Simulation summary

Within DFT-r2SCAN, a sheet of CdH2O2 in P-3m1 (1 layer) is found to have a conduction band minimum below the vacuum level of 1.8 eV.
Within MACE-MPA-0 (machine-learned potential), CaZrSi$_2$ in Amm2, No. 38 is found to have a formation enthalpy of -0.6 eV atom⁻¹.
Neutral interstitial O in Mg$_2$SnSiO$_6$ in R3, No. 146 (40-atom supercell, referenced to the pure elements) was studied in DFT (LDA) (remark: doubtful: it includes the strain energy of another functional's geometry), where its formation energy equals 1.5 eV.
LiGe in I4$_1$/amd, No. 141 was studied in DFT (LDA), where its near-Fermi-level density of states (DOS, window half-width ≈ 0.4 eV) equals 0.224 states/eV per atom.
Within PBE0@PBE, the (110) surface of LiZnP in F-43m (6.1 Å film) is found to have a computed direct gap E$_g$,dir of 2.776 eV.
Within DFT-r2SCAN, a neutral vacant Nb site in TiNbGe$_4$ in F222, No. 22 (calculated in a cell of 36 atoms) is found to have a near-Fermi-level density of states (DOS, window half-width ≈ 0.4 eV) of 0.362 states/eV per atom.
Within DFT-PBE, o-ZrRuP (remark: doubtful: it includes the strain energy of another functional's geometry) is found to have a formation enthalpy of -1.1 eV atom⁻¹.
A neutral vacant Si site (site 2 of 2) in TaSiC$_2$ in P3m1, No. 156 (32-atom supercell, +1.5% in-plane biaxial strain, (0001)-oriented in the ordered crystal's frame) was studied in PW91, where its near-Fermi-level density of states (DOS, window half-width ≈ 0.4 eV) equals 0.295 states/eV per atom.
Within PET-OMat-S (machine-learned potential), Se-site Cl (site 3 of 3) in TiSSe in P3m1, No. 156 (substituted fraction x = 1/12) (remark: doubtful: it includes the strain energy of another functional's geometry) is found to have a ΔE$_{sub}$ of -1.1 eV.
Within DFT-PBEsol, a (11$\bar{2}$0)-oriented surface of LiNiSSe in P3m1, No. 156 (t$_{film}$ = 3.5 Å) is found to have a near-Fermi-level density of states (DOS, window half-width ≈ 0.2 eV) of 0.620 states/eV per atom.
Within PET-OMat-S (machine-learned potential), a (001)-oriented surface of scheelite-type CaMoO$_4$ in I4$_1$/a, No. 88 (t$_{film}$ = 11.6 Å) is found to have an E$_{surf}$ of 0.4 J m-2.
$\mathrm{V_{Te}}$ (q = 0) in a sheet of Al$_{4}$S$_{2}$SeTe (simulation box of 32 atoms) was studied in DFT-r2SCAN (remark: doubtful), where its conduction band minimum below the vacuum level equals 4.1 eV.
Within DFT-PBE, Ge2BiSbTe5 in Cm is found to have an average distance from Bi to its 6 nearest neighbors of 3.181 Å.
Within DFT-PBEsol, a neutral vacant In site (site 3 of 6) in In$_2$PAs in P1, No. 1 (calculated in a cell of 24 atoms) is found to have a computed energy gap between occupied and unoccupied states of 0.000 eV.
The (010) surface of In2AlPAs2 in Imm2 (18.7 Å film) was studied in DFT-PBEsol, where its computed band-gap energy equals 0.9 eV.
SnGe$_3$ in P3m1, No. 156 was studied in DFT-r2SCAN, where its near-Fermi-level density of states (DOS, window half-width ≈ 0.4 eV) equals 0.095 states/eV per atom.